Computed values

freestanding ZrO2 membrane with (001) faces and 6 cation layers, derived from the tetragonal P42/nmc polymorph, top and bottom surfaces each with 2 O swapped for as many NH per 26 Å², Miller indices of the 3.6 × 3.6 × 5.2 Å cell; PBEsol on r²SCAN+rVV10 geometries (remark: not checked against measurements; the bare film is only metastable); E(products) − E(reactants) per O replaced by NH when the bare slab reacts with NH3 and liberates H2O 1.032 eV
unsupported (001) nanosheet comprising 4 cationic layers of orthorhombic Pca21-Hf0.5Zr0.5O2, c as the polar axis, Hf and Zr alternating plane by plane, 1 by 2 supercell of area 53 Å² with 1 O²⁻ shifted to its positive face from its negative face; r²SCAN on r²SCAN+rVV10 geometries (remark: not checked against measurements; it may have no barrier to the lower form; rough, as the bare film leaves this phase; only metastable); reaction energy ΔE_r for placing charges on the bare slab's two surfaces (per pair, exothermic if negative) 2.788 eV